DFT results

## a shorted capacitor of wurtzite Al0.67Sc0.33N (0001) between Ti-ended TiN(111) electrodes, 8 cation planes thick, ordered alloy with zigzag chains of the rarer cation, rock-salt TiN strained to fit the film, abrupt single-domain model, polarized from bottom to top, with one N vacancy in the layer of cation plane 5 from the bottom, one per 55 Å², neutral cell, planes counted from the interface that the polarization points away from
r2SCAN+rVV10 results
remark: not checked against measurements; the electrode is strained by up to 5.6%
out-of-plane polar off-centering of cations relative to anions in cation plane 7: 0.58 angstrom
out-of-plane polar off-centering of cations relative to anions in cation plane 8: 0.61 angstrom

## wurtzite-type Al0.86B0.14N(0001) capacitor with Si-terminated NiSi2(111) electrodes at zero bias, 8 cation planes thick, ordered alloy with zigzag chains of the rarer cation, fluorite-type NiSi2 strained to fit the film, abrupt single-domain model, planes counted from the interface that the polarization points away from
r2SCAN+rVV10 results
remark: not checked against measurements; the electrode is strained by up to 5.8%; an electrode reconstructed
out-of-plane polar off-centering of cations relative to anions in cation plane 7: 0.57 angstrom
out-of-plane polar off-centering of cations relative to anions in cation plane 8: 0.58 angstrom

## a shorted capacitor of wurtzite Al0.67Sc0.33N (0001) between Mo(110) electrodes, 8 cation planes thick, ordered alloy with zigzag chains of the rarer cation, bcc Mo strained to fit the film, abrupt single-domain model, with Ru in place of the metal of the electrode's first plane at its top interface, polarized toward the top interface, planes counted from the interface that the polarization points away from
r2SCAN+rVV10 results
remark: not checked against measurements; an electrode reconstructed
out-of-plane polar off-centering of cations relative to anions in cation plane 7: 0.51 angstrom
out-of-plane polar off-centering of cations relative to anions in cation plane 8: 0.54 angstrom

## a shorted capacitor of tetragonal (P4mm) PbTiO3 (001) between Fe(001) electrodes, 17 cation planes thick, ending in TiO2, bcc Fe strained to fit the film, abrupt single-domain model, planes counted from the interface that the polarization points away from
r2SCAN+rVV10 results
remark: not checked against measurements
out-of-plane polar off-centering of cations relative to anions in cation plane 7: 0.31 angstrom
out-of-plane polar off-centering of cations relative to anions in cation plane 8: 0.42 angstrom
out-of-plane polar off-centering of cations relative to anions in cation plane 9: 0.31 angstrom
out-of-plane polar off-centering of cations relative to anions in cation plane 10: 0.41 angstrom
out-of-plane polar off-centering of cations relative to anions in cation plane 11: 0.31 angstrom
out-of-plane polar off-centering of cations relative to anions in cation plane 12: 0.40 angstrom

## (0001)-oriented wurtzite AlN between shorted (111)-oriented platinum electrodes, 8 cation planes thick, fcc Pt strained to fit the film, abrupt single-domain model, with 1/3 N removed and 1/3 O added for each outermost cation at its top interface, polarized toward the top interface, planes counted from the interface that the polarization points away from
r2SCAN+rVV10 results
remark: not checked against measurements; an electrode reconstructed
out-of-plane polar off-centering of cations relative to anions in cation plane 7: 0.57 angstrom